Computed values

Within r²SCAN+U and HSE06, Ni2ZrSnO6 in R3, No. 146 is found to have a largest longitudinal e of 0.68 C/m², a largest longitudinal d of 3.3 pC/N, a largest shear d of 6.5 pC/N, a size of hydrostatic d of 1.8 pC/N, a largest longitudinal g of 27.0 mV m/N and a largest thickness coupling k2 of 1.3 %.